DFT results

| Formula | Space group | Case | Functional | Remark | Result |
|---|---|---|---|---|---|
| CoPt3Ni2(1 0 0) surface | C2/m, No. 12 | thickness t = 19.4 Å | r²SCAN | - | density of states within about 0.2 eV of the Fermi level 0.899 states/eV per atom; spin polarisation near the Fermi level -59.14 %; largest spin moment on one atom 2.192 μB |
| BaAg2GaGe | - | (100) slab, roughly 9 angstroms thick, using the ordered phase's crystallographic axes, outermost silver atoms replaced by zinc | PBEsol | doubtful | density of states within about 0.2 eV of the Fermi level 0.548 states/eV per atom |
| La3Au4Sn2 | C2/m | (010) surface, 4.7 Å film | HSE06 | doubtful | density of states within about 0.2 eV of the Fermi level 0.327 states/eV per atom |
| Ni5Ge | - | (100) slab, thickness ~11 Å, Pd replacing the outermost Ni atoms | r²SCAN | - | density of states within about 0.2 eV of the Fermi level 0.806 states/eV per atom; spin polarisation near the Fermi level -49.28 %; largest spin moment on one atom 0.553 μB |
| Ti2AlC | R3m, No. 160 | - | PBEsol | - | density of states within about 0.2 eV of the Fermi level 0.352 states/eV per atom; mean Fermi velocity 4.129 10⁵ m/s |
| Au5Zn2(0 0 1) surface | C2/c, No. 15 | thickness t = 11.0 Å | r²SCAN+SOC | - | density of states within about 0.2 eV of the Fermi level 0.283 states/eV per atom |
| monoclinic V6C5 | C2/m | (110) surface, 8.4 Å film | PBEsol | - | density of states within about 0.2 eV of the Fermi level 0.694 states/eV per atom |
| AgCu5Zn4 | P4/mmm | - | PBEsol | - | density of states within about 0.2 eV of the Fermi level 0.266 states/eV per atom |
| Ta2Fe3Co | - | (10-10) film, about 12 Å thick (on the ordered crystal's own axes) | PBEsol | - | density of states within about 0.2 eV of the Fermi level 1.279 states/eV per atom; spin polarisation near the Fermi level -2.80 %; largest spin moment on one atom 1.970 μB |
| LaRhPF(1 0 0) surface | P4/nmm, No. 129 | thickness t = 5.8 Å | r²SCAN | - | density of states within about 0.2 eV of the Fermi level 0.522 states/eV per atom |
| MnPdP(1 0 0) surface | P4/nmm, No. 129 | thickness t = 3.6 Å | PBEsol+SOC | doubtful | density of states within about 0.2 eV of the Fermi level 0.596 states/eV per atom |
| ZrTi2SnSe8 | C2/m, No. 12 | freestanding sheet, thickness 1 layer | r²SCAN+D3(BJ) | - | density of states within about 0.2 eV of the Fermi level 0.108 states/eV per atom |
| Ir2Co3 | I4/mmm | - | r²SCAN | - | density of states within about 0.2 eV of the Fermi level 1.065 states/eV per atom; spin polarisation near the Fermi level -44.20 %; largest spin moment on one atom 2.068 μB |
| La6PS5(0 1 0) surface | C2/m, No. 12 | thickness t = 18.6 Å | N12 | - | density of states within about 0.2 eV of the Fermi level 0.740 states/eV per atom |
| Ca2Ag(10-10) surface | P-62m, No. 189 | thickness t = 7.1 Å | HSE06 | doubtful | density of states within about 0.2 eV of the Fermi level 0.750 states/eV per atom |
| ErTl | Pm-3m, No. 221 | - | HLE17 | - | density of states within about 0.2 eV of the Fermi level 4.018 states/eV per atom; mean Fermi velocity 1.047 10⁵ m/s; spin polarisation near the Fermi level -86.55 %; largest spin moment on one atom 2.144 μB |
| Ca4Ag2ZnGa | R-3m, No. 166 | - | HSEsol | - | density of states within about 0.2 eV of the Fermi level 0.429 states/eV per atom |
| Hf5RuRh4 | - | (110) slab, thickness ~9 Å, Cu replacing the outermost Rh atoms | r²SCAN | - | density of states within about 0.2 eV of the Fermi level 0.963 states/eV per atom |
| SrAgCu | - | (11-20) slab, thickness ~11 Å, Au replacing the outermost Ag atoms | LDA | doubtful | density of states within about 0.2 eV of the Fermi level 0.408 states/eV per atom |
| Ti3TaGa2C2 | P3m1 | (11-20) surface, 7.6 Å film | HSE06 | - | density of states within about 0.2 eV of the Fermi level 0.353 states/eV per atom |
| Sc3AuGa2 | P4/mmm, No. 123 | - | rev-vdW-DF2 | doubtful | density of states within about 0.2 eV of the Fermi level 0.836 states/eV per atom |
| Ti2Te | I4/mmm, No. 139 | - | r²SCAN+SOC | - | density of states within about 0.2 eV of the Fermi level 0.683 states/eV per atom; mean Fermi velocity 4.093 10⁵ m/s |
| TiPdNiSn(1 1 0) surface | F-43m, No. 216 | thickness t = 11.0 Å | r²SCAN-L | - | density of states within about 0.2 eV of the Fermi level 0.890 states/eV per atom |
| Nb7Ir6(10-11) surface | R-3m, No. 166 | thickness t = 13.4 Å | HSE06 | - | density of states within about 0.2 eV of the Fermi level 0.770 states/eV per atom |
| HfZrAuAg(1 1 0) surface | P4mm, No. 99 | thickness t = 9.8 Å | PBEsol | - | density of states within about 0.2 eV of the Fermi level 0.729 states/eV per atom |
| W5Ag3 | Immm | (100) surface, 6.7 Å film | rev-vdW-DF2 | doubtful: the cells may differ in a second way, such as a distortion that only some of them made, so their differences needn't come from the stated change | density of states within about 0.2 eV of the Fermi level 0.750 states/eV per atom |
| CaNiGe(1 0 0) surface | P4/nmm, No. 129 | thickness t = 12.4 Å | SCAN+rVV10 | - | density of states within about 0.2 eV of the Fermi level 0.664 states/eV per atom |
| AgCu2Zn3(1 1 0) surface | P4/mmm, No. 123 | thickness t = 4.0 Å | PBEsol | doubtful | density of states within about 0.2 eV of the Fermi level 0.391 states/eV per atom |
| NbW2Mo(1 1 0) surface | F-43m, No. 216 | thickness t = 6.7 Å | r²SCAN+SOC | - | density of states within about 0.2 eV of the Fermi level 0.959 states/eV per atom |
| BaInGa2Ge(1 0 0) surface | C2, No. 5 | thickness t = 4.8 Å | r²SCAN | doubtful | density of states within about 0.2 eV of the Fermi level 0.829 states/eV per atom |
| Ti4Fe2As3(0 1 0) surface | Amm2, No. 38 | thickness t = 11.1 Å | r²SCAN | doubtful | density of states within about 0.2 eV of the Fermi level 0.509 states/eV per atom; spin polarisation near the Fermi level -27.80 %; largest spin moment on one atom 3.026 μB |
| Zr4NiS8 | C2/m | (100) surface, 12.5 Å film | HSE06 | - | density of states within about 0.2 eV of the Fermi level 0.242 states/eV per atom; spin polarisation near the Fermi level -19.62 %; largest spin moment on one atom 1.417 μB |